* TaSe₂, two-dimensional crystal: DFT-PBE work function 5.40 eV
* YScInN3 (Imm2), C substituting for N (next to 1 In, 4 Sc and 1 Y), under -1% of biaxial strain in the (100) plane, 6.67% C: DFT-PBE (remark: doubtful: the moment doesn't fit the electron count, so bands are partly filled on this k-mesh) net spin moment of the cell 0.556 μB, largest spin moment on one atom 0.160 μB
* In₂SeS (R3m), two-dimensional crystal, 1-layer-thick film: PBE+D3(BJ) cleavage energy 0.30 J/m²
* Sn3N4 (I41/amd), Sb substituting for Sn (4-fold site), 1 in 12: DFT-r2SCAN (remark: doubtful: it includes the strain energy of another functional's geometry) substitution energy 1.70 eV
* B₃N₂P (P3m1): DFT-PBEsol lattice constant a 2.763 Å, lattice constant c 6.936 Å, density 3.310 g/cm³, mean distance to the nearest neighbour 1.620 Å, shortest distance between two atoms 1.558 Å
* rock-salt LaSe (Fm-3m), (110) surface, 4.3 Å film: DFT-PBEsol work function 2.63 eV
* NbWMo₂S₈ (Pm): RPBE (remark: doubtful: it includes the strain energy of another functional's geometry) formation energy -0.82 eV per atom
* Li₄Br₃Cl (Pm3̄m): DFT-PBEsol density 3.317 g/cm³, mean distance to the nearest neighbour 2.666 Å, lattice constant a 5.333 Å, mean distance from Br to its 6 nearest neighbours 2.666 Å, mean distance from Cl to its 6 nearest neighbours 2.666 Å